First-principles data

Calculations on Na2O3Ti [#44] with HSE06+BSE yield a binding energy of the lowest zero-momentum exciton of 1.709 eV, a spectral position of the lowest-energy bright exciton of 3.551 eV and a BSE refractive index at 589 nm of 2.016. Calculations on NaLi2BrI2 [I4/mmm] with AM05 yield a lowest Γ-point phonon frequency excluding acoustic modes (imaginary reported as negative) of 40.83 1/cm, an average high-frequency dielectric constant of 3.665, a n∞ (orientational average) of 1.914 and a birefringence (ne − no) of -0.022. With BEEF-vdW, we obtain for NbVW [P-3m1] (+3.6% shear strain between [0001] and [1-100]) a N(E) within ~0.2 eV of EF of 1.151 states/eV per atom, a strain energy Es of 3.306 meV atom⁻¹ and a shear stress τ of 2.085 GPa. With DFT-PBEsol, we obtain for La6O4PbSn [#65] a ΔHf of -2.23 eV atom⁻¹. Calculations on NaAlSi [P63/mmc] with vdW-DF yield a ΔHf of -0.12 eV atom⁻¹. Calculations on IrSiTa [#216] with DFT (LDA) yield a ΔHf of -0.73 eV atom⁻¹. With DFT (r2SCAN), we obtain for TaCr2 [Fd-3m] (+2.25% biaxial strain in the (111) plane) a lowest Γ-point phonon frequency excluding acoustic modes (imaginary reported as negative) of 145.7 1/cm. With rigid-ion Morse (force field), we obtain for FeLiO6Sn2 [#146] (remark: not the ground state; without LO-TO splitting) a highest-frequency Γ mode without LO–TO splitting of 790 1/cm. Calculations on CdMg3O4 [#44] with SCAN yield a theoretical band-gap energy of 2.28 eV. With SOGGA11, we obtain for SbCrO3 [R3c] a maximum local spin moment of 2.652 μB. With DFT (r2SCAN), we obtain for BaO6PdTe2 [#15] a static dielectric constant ε0 of 8.9. With DFT-PBEsol, we obtain for BPt [#62] (same cell size and shape as NiB) a resistivity ρ at 300 K of 12.5 μΩ·cm. With DFT (LDA), we obtain for LiHfIrGe [F-43m] a ΔHf of -0.81 eV atom⁻¹. With DFT (r2SCAN), we obtain for BaCaGaPt [#160] a resistivity ρ at 300 K of 59.4 μΩ·cm. With r2SCAN+rVV10, we obtain for Ba2MnZn2As2O2 [I4/mmm] (-0.5% biaxial strain in the (001) plane) an atomic volume of 18.9 Å³ per atom. Calculations on InKSi [#187] with PET-MAD-S 1.6 (machine-learned potential) yield a Hill-averaged shear modulus GH of 22.62 GPa, a Hill-averaged Young's modulus of 55.39 GPa, an elastic tensor component C11 of 95.83 GPa, an elastic tensor component C12 of 32.02 GPa, an elastic tensor component C13 of 2.24 GPa and an elastic tensor component C33 of 56.92 GPa. Calculations on As4BGa2In [#8] with r2SCAN+D3(BJ)-ATM+SOC yield an atomic volume of 21.4 Å³ per atom. With DFT-PBEsol, we obtain for AuCsHgTe2 [#67] a transverse wave speed cT in a polycrystalline solid of 0.768 km/s and a Debye characteristic temperature from elastic data of 78.20 K. Calculations on Se4Ta3V3 [#38] with DFT (LDA) yield a N(E) within ~0.4 eV of EF of 0.845 states/eV per atom. Calculations on PtMnTe4 [P2/m] with r2SCAN+rVV10+SOC (remark: not the ground state) yield a net spin moment of 0.57 μ_B/atom. With PET-OMat-S (machine-learned potential), we obtain for LaFeF6 [Fm-3m] an atomic volume of 19.7 Å³ per atom. Calculations on Mg2SnPbS2Se2 [Cm] (-2% uniaxial strain along [001]) with DFT-PBEsol yield an atomic volume of 22.3 Å³ per atom. With DD-r2SCANH, we obtain for lithium niobate-type MgO3Ti a theoretical band-gap energy of 5.84 eV. In experiments on MgO3Ti (geikielite, R-3), the band gap is 3.7 eV. With hybrid DFT (HSE06), we obtain for chalcopyrite GeMgSb2 a ΔHf of -0.13 eV atom⁻¹.